DFT results

RPBE//rev-vdW-DF2 predicts that Mo((CH3)3CN)2Cl2 adsorbed on Mo(110) precovered with 6.8 N per nm² (surface cell area 1.75 nm²) (remark: the same calculation in rev-vdW-DF2 missed its lab check on clean surfaces; the surface itself rearranges; the layer rearranges into a higher form than its reference, and a lower one may exist; it may split as it lands; an adsorbed state may be short-lived) has a change in adsorption energy relative to the clean surface (positive = weaker binding) of 2.56 eV.